ZnS in P3m1, -3.6% biaxial strain in the (0001) plane
functional: MACE-MPA-0 (machine-learned potential)
E$_{strained}$ − E$_{unstrained}$: 26.44 meV atom⁻¹
mean in-plane stress (negative in compression): -6.157 GPa

tetragonal Fe in I4/mmm, +1.6% uniaxial strain along [100]
functional: SevenNet-0 (machine-learned potential)
remark: doubtful
E$_{strained}$ − E$_{unstrained}$: 0.433 meV atom⁻¹
uniaxial stress σ (positive in tension): 0.674 GPa

TiO2 in P3121, +1.5% uniaxial strain along [0001], other dimensions held
functional: DFT (PBE)
E$_{strained}$ − E$_{unstrained}$: 1.298 meV atom⁻¹
uniaxial stress σ (positive in tension): 1.545 GPa

orthorhombic As$_2$FeMo in Pmn2$_1$, -3% biaxial strain in the (100) plane
functional: PET-OMat-S (machine-learned potential)
E$_{strained}$ − E$_{unstrained}$: 18.72 meV atom⁻¹
mean in-plane stress (negative in compression): -6.544 GPa

tetragonal Co$_3$Mn$_3$Pt$_2$ in P4mm, -2% biaxial strain in the (001) plane
functional: MACE-MPA-0 (machine-learned potential)
remark: not the ground state
E$_{strained}$ − E$_{unstrained}$: 6.528 meV atom⁻¹
mean in-plane stress (negative in compression): -4.175 GPa

hexagonal C$_2$MgSc$_2$ in P$\bar{6}$m2, +1% biaxial strain in the (0001) plane
functional: revTPSS
E$_{strained}$ − E$_{unstrained}$: 1.801 meV atom⁻¹
mean in-plane stress (negative in compression): 2.294 GPa

HfZr2SnO8 in Amm2, +2.25% shear strain between [001] and [100]
functional: PET-OMat-S (machine-learned potential)
E$_{strained}$ − E$_{unstrained}$: -0.654 meV atom⁻¹
shear stress σ$_s$: -0.342 GPa

Hg2Zn2SeTe3 in Pm, -1% biaxial strain in the (001) plane
functional: DFT (PBE)
E$_{strained}$ − E$_{unstrained}$: 1.824 meV atom⁻¹
mean in-plane stress (negative in compression): -0.791 GPa

monoclinic ordered Cd$_{0.5}$Zn$_{0.5}$Se$_{0.75}$Te$_{0.25}$ in Cm, -4.5% biaxial strain in the (001) plane
functional: Stillinger-Weber (force field)
E$_{strained}$ − E$_{unstrained}$: 39.18 meV atom⁻¹
mean in-plane stress (negative in compression): -5.434 GPa

hunchunite (Au$_2$Pb), -0.8% biaxial strain in the (001) plane
functional: r2SCAN meta-GGA
remark: doubtful: the k-mesh, or the interpolation on it, may be too coarse
E$_{strained}$ − E$_{unstrained}$: 1.037 meV atom⁻¹
mean in-plane stress (negative in compression): -0.954 GPa

cubic C$_4$Sn$_3$Zr in P$\bar{4}$3m, +1.5% uniaxial strain along [001]
functional: SevenNet-0 (machine-learned potential)
E$_{strained}$ − E$_{unstrained}$: 1.321 meV atom⁻¹
uniaxial stress σ (positive in tension): 1.735 GPa

epsilon-CoSi, +1% biaxial strain in the (001) plane, other dimensions held
functional: GFN1-xTB (tight binding)
E$_{strained}$ − E$_{unstrained}$: 3.135 meV atom⁻¹
mean in-plane stress (negative in compression): 4.205 GPa